formula; space group; case; functional; remark; result
Ni3Si; I4/mmm; -; BLYP; -; "density of states within about 0.2 eV of the Fermi energy 0.567 states/eV per atom; mean Fermi velocity ⟨v_F⟩ 4.099 10⁵ m/s"
ordered Sc2In0.5Al0.5; P-6m2, hexagonal; +1.5% shear strain between [0001] and [1-100]; BEEF-vdW; -; "density of states within about 0.2 eV of the Fermi energy 1.392 states/eV per atom; elastic strain energy 0.693 meV/atom; τ 0.663 GPa"
InMgNi2; P4/mmm, tetragonal; -; HSE03; -; "density of states within about 0.2 eV of the Fermi energy 0.421 states/eV per atom; mean Fermi velocity ⟨v_F⟩ 6.229 10⁵ m/s"
Ag2ScSi2; I4/mmm, tetragonal; on the lattice of EuAg2Si2; HSE06; -; density of states within about 0.2 eV of the Fermi energy 0.236 states/eV per atom
hexagonal close-packed Ba; -; started as Cmcm; r²SCAN; -; "density of states within about 0.2 eV of the Fermi energy 1.628 states/eV per atom; E − E_bcc 34.62 meV/atom"
AlNi2; Cmc21, orthorhombic; at 5 GPa; GGA-PBEsol; -; density of states within about 0.2 eV of the Fermi energy 0.730 states/eV per atom
S3Sn2Te3Zr; P3m1, trigonal; -; rVV10; -; "density of states within about 0.2 eV of the Fermi energy 0.362 states/eV per atom; Hill-averaged shear modulus G_H 12.52 GPa; VRH Young's modulus 32.99 GPa; elastic stiffness coefficient c11 66.28 GPa; elastic stiffness coefficient c12 23.64 GPa; elastic stiffness coefficient c13 17.93 GPa"
Sr2Zn; I4/mmm; -; HSE06; doubtful; "density of states within about 0.2 eV of the Fermi energy 0.869 states/eV per atom; mean Fermi velocity ⟨v_F⟩ 3.938 10⁵ m/s"
CuInNi; F-43m, cubic; on the lattice of NiAuIn; TM; -; "density of states within about 0.2 eV of the Fermi energy 0.562 states/eV per atom; mean Fermi velocity ⟨v_F⟩ 6.750 10⁵ m/s; largest on-site spin moment 0.000 Bohr magnetons"
ZrTi3Si4; Cm; +2% uniaxial strain along [100], other dimensions held; r²SCAN+D3(BJ); -; "density of states within about 0.2 eV of the Fermi energy 0.352 states/eV per atom; elastic strain energy 4.221 meV/atom; axial stress under uniaxial loading (tensile positive) 4.391 GPa"
CuNiPdSi; I-4m2, tetragonal; on the lattice of PdNiCuGa; HSE06; -; "density of states within about 0.2 eV of the Fermi energy 0.297 states/eV per atom; spin polarisation in the vicinity of the Fermi level 2.42 %; largest on-site spin moment 0.494 Bohr magnetons"
MoFe3Si2; P4/mmm; -; GGA-PBEsol; -; "density of states within about 0.2 eV of the Fermi energy 0.570 states/eV per atom; Hill-averaged shear modulus G_H 150.7 GPa; VRH Young's modulus 382.9 GPa; elastic stiffness coefficient c11 494.2 GPa; elastic stiffness coefficient c12 141.2 GPa; elastic stiffness coefficient c13 200.9 GPa"
B3Ti; C2/m, monoclinic; -; HSE03+SOC; -; density of states within about 0.2 eV of the Fermi energy 0.164 states/eV per atom
AuBa2In3; Cm, monoclinic; at 4 GPa; GGA-PBEsol; -; density of states within about 0.2 eV of the Fermi energy 0.710 states/eV per atom
AlCu4; Cmmm, orthorhombic; -; r²SCAN; -; "density of states within about 0.2 eV of the Fermi energy 0.308 states/eV per atom; direction-averaged ω_p 7.795 eV; ρ_0λ averaged over transport directions 8.356 10⁻¹⁶ Ω m²"
Ag2Al2Ga; P-3m1, trigonal; on the lattice of Pd2GaAl2; r²SCAN+D3(BJ); -; density of states within about 0.2 eV of the Fermi energy 0.250 states/eV per atom
Co4Cu5; I4/mmm, tetragonal; on the lattice of Co4Pt5; r²SCAN; -; "density of states within about 0.2 eV of the Fermi energy 0.590 states/eV per atom; spin polarisation in the vicinity of the Fermi level -48.72 %; largest on-site spin moment 2.079 Bohr magnetons"
Ag2Ga2S3Se; R3m; on the lattice of In2Ga2S3Se; BEEF-vdW; -; density of states within about 0.2 eV of the Fermi energy 0.465 states/eV per atom
SbSnTi2Zr2; I4mm, tetragonal; -; HSE12s; -; density of states within about 0.2 eV of the Fermi energy 0.647 states/eV per atom
Hf2IrCu; Fm-3m; on the lattice of Hf2FeCu; HSE06; -; "density of states within about 0.2 eV of the Fermi energy 0.420 states/eV per atom; mean Fermi velocity ⟨v_F⟩ 3.947 10⁵ m/s"
CNbTi; P4/nmm, tetragonal; -; GGA-PBEsol; -; "density of states within about 0.2 eV of the Fermi energy 0.728 states/eV per atom; Hill-averaged shear modulus G_H 112.2 GPa; VRH Young's modulus 284.6 GPa; elastic stiffness coefficient c11 373.6 GPa; elastic stiffness coefficient c12 202.5 GPa; elastic stiffness coefficient c13 114.6 GPa"
TiPd7; I4/mmm; +2.4% biaxial strain in the (100) plane, other dimensions held; r²SCAN; -; "density of states within about 0.2 eV of the Fermi energy 0.811 states/eV per atom; elastic strain energy 19.39 meV/atom; average in-plane normal stress (+ tensile, − compressive) 8.228 GPa"
SrRhCoP2; I-4m2; -; HSE06; -; "density of states within about 0.2 eV of the Fermi energy 0.326 states/eV per atom; Hill-averaged shear modulus G_H 59.38 GPa; VRH Young's modulus 149.2 GPa; elastic stiffness coefficient c11 227.0 GPa; elastic stiffness coefficient c12 86.81 GPa; elastic stiffness coefficient c13 57.60 GPa"
BiIn2SbTe6; Pm, monoclinic; -; LDA; -; density of states within about 0.2 eV of the Fermi energy 0.114 states/eV per atom